amorphous TiO2 with 4.1 OH per nm², reaction O-[C3H9Si]* + Ti(NMe2)4 → O-Ti(NMe2)3* + [C3H9Si]NMe2 (Ti(NMe2)4 = tetrakis(dimethylamido)titanium) at a full inhibitor layer of (dimethylamino)trimethylsilane (bound by SiMe3(NMe2) + H* → SiC3H9* + C2H7N; 3.4 per nm²), 1.46 nm² cell
functional: HSE06-D3(BJ)//r2SCAN+rVV10
remark: not checked against measurements; an unconfirmed saddle; one patch of a glass that a learned potential made
ΔE‡ relative to the separated reactants: 1.62 eV
activation barrier relative to the adsorbed state: 2.33 eV

Re at the coincidence interface of Mo(001) with TiN(001), one solute atom per 0.79 nm², matched at 8:9 surface cells, rotated by 45°, TiN strained by -0.7% and -0.7%
functional: DFT-r2SCAN
remark: not checked against measurements; an idealized interface, with no sites tried inside the TiN
segregation energy at the most stable site, relative to a substitutional site in bulk Mo (negative = favorable segregation): -0.74 eV

Si(100)-(2×1), with one H on each dimer atom, band of the bend of SiH bonded to three Si (2 modes per cell) at the reacting site after the step Si-H* + HfI4 → Si-HfI3* + HI, 1.2 nm² cell
functional: r2SCAN+rVV10
remark: the product may have lower forms
lowest harmonic frequency in the band: 607 cm⁻¹
highest harmonic frequency in the band: 617 cm⁻¹

bare (0001) face of ruthenium, (cyclopentadienyl)trimethoxohafnium adsorbed on a full inhibitor layer of (dimethylamino)trimethylsilane (bound by SiMe3(NMe2) → SiC5H14N* + ½ H2; 1.9 per nm²), 1.57 nm² cell
functional: r2SCAN+rVV10
shortest Hf–H distance between the molecule and an inhibitor (Hf in the molecule, H in the inhibitor): 3.34 angstrom
precursor Hf height above the top non-hydrogen atom of the undisturbed layer: 1.4 angstrom
net charge of the adsorbed molecule by Bader charge analysis: -0.01 e

isolated N⁰–Mn⁰ atom pair, lowest electronic state found, spin-unrestricted
functional: scalar-relativistic CCSD(T)
remark: unlike r2SCAN's
N↑ − N↓ at 0.125 Å separation: 0.00
N↑ − N↓ at 0.15 Å separation: 0.00
N↑ − N↓ at 0.5 Å separation: 0.00

Ruddlesden-Popper Ca3Ti2O7, stress-free, space group Cmc21
functional: r2SCAN+rVV10
remark: not checked against measurements
VBM O fraction: 0.96
Ti character of the CBM: 0.94

gas-phase dissociation MgHEt → MgH + C2H5
functional: CCSD(T)//ωB97X-D3(BJ)
remark: not checked against measurements
bond dissociation energy (BDE) at 0 K: 2.44 eV

IrO2 (iridium oxide) [P42/mnm, no. 136], H_i, most stable site, H next to 1 O, H taken from H2 gas
functional: RPBE on rescaled r2SCAN geometries
remark: not checked against measurements
solution energy without ZPE correction: 0.27 eV
energy of solution corrected for zero-point vibrations using r2SCAN frequencies: 0.46 eV